HSE06 on r2SCAN geometries predicts that an O atom (bonded to 1 In and 3 Zn; 3.83 Å from the defect) at interstitial H (charge +1; as a hydroxyl; nearest metals Zn at 2.3 Å, Ga at 2.5 Å, Zn at 2.5 Å, In at 2.6 Å and Zn at 2.9 Å) in amorphous In-Ga-Zn oxide (In:Ga:Zn = 1:1:4) (remark: such values missed their lab check; a learned potential made the glass; includes a lasting rearrangement of the glass) has a nuclear quadrupole coupling constant C_Q of ¹⁷O of 2.01 MHz.
HSE06 ΔSCF on r2SCAN+rVV10 geometries predicts that a C atom (bonded to H and 2 C; C-C 1.40 to 1.41 Å; one of 2 alike) of intact adsorbed ZrCp(NMe2)3 on bare, unpassivated (0001) surface of the α polymorph of Al$_{2}$O$_{3}$ (adsorbate coverage of 0.73 per nm²) (remark: its lab check passed, but had no case like this; partly dissociated, with a bond stretched by over 18%; at best metastable, as a reacted form is lower) has a C 1s BE (vs. E$_{vac}$ of the adsorbate-free surface, one-point calibration to experiment) of 289.56 eV.